compound; system; theory; remark; Y···O separation of the attacked centre and the leaving atom [Å]; distance between the attacked Y and the O of the molecule [Å]; distance between the attacking molecule's oxygen and the transferring hydrogen [Å]; O(leaving)–H(transferred) distance [Å]
amorphous Y₂Si₂O₇ network; reaction Y-O + H2O → Y-OH + H-O of one molecule with one Y-O bond, at one 2.32 Å bond picked for a low transition state, with the attacked Y bonded to 8 O, and the leaving O to 1 Si and 2 Y at angles of 100° and 163° to the bond, with the molecule beside it, before it reacts; r2SCAN+rVV10; "a learned potential made the glass; other bonds change too"; 2.31; 2.43; 0.98; 4.34